Computed values

| Crystal | Theory | Remark | Reaction energy with each species adsorbed separately [eV] |
|---|---|---|---|
| ring opening of adsorbed cyclo[CCCCCH(O)CH] to CCHCH(O)CCC* on Mo(110) | r2SCAN+rVV10//rev-vdW-DF2 | not checked against measurements | -0.93 |